First-principles data

At the DFT-r2SCAN level, Y3MgPd2 (P4/mmm) shows a reflectivity at 450 nm of 42 %, a reflectivity at 550 nm of 49 %, a reflectivity at 633 nm of 55 % and a reflectivity at 650 nm of 57 %. At the DFT-r2SCAN level, KRhPaS3 (#63) shows a reflectivity at 450 nm of 26 %, a reflectivity at 550 nm of 28 %, a reflectivity at 633 nm of 30 % and a reflectivity at 650 nm of 31 %. According to r2SCAN+rVV10, BaPdBiSb (#63) has a reflectivity at 450 nm of 39 %, a reflectivity at 550 nm of 42 %, a reflectivity at 633 nm of 52 % and a reflectivity at 650 nm of 54 %. At the DFT-r2SCAN level, Sr2Al3Ge4 (#64) shows a reflectivity at 450 nm of 59 %, a reflectivity at 550 nm of 61 %, a reflectivity at 633 nm of 61 % and a reflectivity at 650 nm of 60 %. According to r2SCAN+rVV10, Sr2Bi (#139) has a reflectivity at 450 nm of 47 %, a reflectivity at 550 nm of 36 %, a reflectivity at 633 nm of 31 % and a reflectivity at 650 nm of 31 %. According to DFT-r2SCAN, ScHfZnIn (P4mm) has a reflectivity at 450 nm of 49 %, a reflectivity at 550 nm of 50 %, a reflectivity at 633 nm of 52 % and a reflectivity at 650 nm of 53 %. According to DFT-r2SCAN, CeAm2N3 (#71) has a reflectivity at 450 nm of 34 %, a reflectivity at 550 nm of 26 %, a reflectivity at 633 nm of 24 % and a reflectivity at 650 nm of 23 %. According to DFT-r2SCAN, LiPdAu2O4 (C2/m) has a reflectivity at 450 nm of 33 %, a reflectivity at 550 nm of 36 %, a reflectivity at 633 nm of 31 % and a reflectivity at 650 nm of 32 %. At the DFT-r2SCAN level, Sc2NiPt2 (#71) shows a reflectivity at 450 nm of 48 %, a reflectivity at 550 nm of 54 %, a reflectivity at 633 nm of 57 % and a reflectivity at 650 nm of 58 %. At the r2SCAN+rVV10 level, CaIn4SnSe8 (#160) shows a reflectivity at 450 nm of 31 %, a reflectivity at 550 nm of 27 %, a reflectivity at 633 nm of 26 % and a reflectivity at 650 nm of 26 %. According to DFT-r2SCAN, Hf3TaB4 (#6) has a reflectivity at 450 nm of 45 %, a reflectivity at 550 nm of 46 %, a reflectivity at 633 nm of 45 % and a reflectivity at 650 nm of 44 %. At the DFT-r2SCAN level, Mg4NiCu2 (#166) shows a reflectivity at 450 nm of 66 %, a reflectivity at 550 nm of 66 %, a reflectivity at 633 nm of 67 % and a reflectivity at 650 nm of 68 %. According to DFT-r2SCAN, ScPt12Sn3 (#123) has a reflectivity at 450 nm of 59 %, a reflectivity at 550 nm of 63 %, a reflectivity at 633 nm of 60 % and a reflectivity at 650 nm of 59 %. At the DFT-r2SCAN level, Bi2Pd3RhO8 (#2) shows a reflectivity at 450 nm of 29 %, a reflectivity at 550 nm of 28 %, a reflectivity at 633 nm of 28 % and a reflectivity at 650 nm of 28 %. At the r2SCAN+rVV10 level, InSn2GeTe4 (#10) shows a reflectivity at 450 nm of 70 %, a reflectivity at 550 nm of 70 %, a reflectivity at 633 nm of 71 % and a reflectivity at 650 nm of 70 %. At the DFT-r2SCAN level, PuGe3 (#221) shows a reflectivity at 450 nm of 64 %, a reflectivity at 550 nm of 69 %, a reflectivity at 633 nm of 70 % and a reflectivity at 650 nm of 69 %. According to r2SCAN+rVV10, Y4AsTe3 (#65) has a reflectivity at 450 nm of 22 %, a reflectivity at 550 nm of 20 %, a reflectivity at 633 nm of 21 % and a reflectivity at 650 nm of 24 %. According to DFT-r2SCAN, BaMgSn3 (I4mm) has a reflectivity at 450 nm of 58 %, a reflectivity at 550 nm of 55 %, a reflectivity at 633 nm of 53 % and a reflectivity at 650 nm of 53 %. At the DFT-r2SCAN level, IrPd2Sb6 (#162) shows a reflectivity at 450 nm of 62 %, a reflectivity at 550 nm of 62 %, a reflectivity at 633 nm of 60 % and a reflectivity at 650 nm of 59 %. According to DFT-r2SCAN, LaY3Co (#221) has a reflectivity at 450 nm of 53 %, a reflectivity at 550 nm of 51 %, a reflectivity at 633 nm of 54 % and a reflectivity at 650 nm of 54 %. According to DFT-r2SCAN, Pt2Au2Zn3 (#12) has a reflectivity at 450 nm of 52 %, a reflectivity at 550 nm of 57 %, a reflectivity at 633 nm of 59 % and a reflectivity at 650 nm of 60 %. According to DFT-r2SCAN, PtCu6Ag (P4/mmm) has a reflectivity at 450 nm of 57 %, a reflectivity at 550 nm of 65 %, a reflectivity at 633 nm of 70 % and a reflectivity at 650 nm of 71 %. At the DFT-r2SCAN level, CaMg9Ag2 (#141) shows a reflectivity at 450 nm of 78 %, a reflectivity at 550 nm of 77 %, a reflectivity at 633 nm of 79 % and a reflectivity at 650 nm of 80 %. At the DFT-r2SCAN level, MoNi5 (#189) shows a reflectivity at 450 nm of 69 %, a reflectivity at 550 nm of 64 %, a reflectivity at 633 nm of 60 % and a reflectivity at 650 nm of 60 %.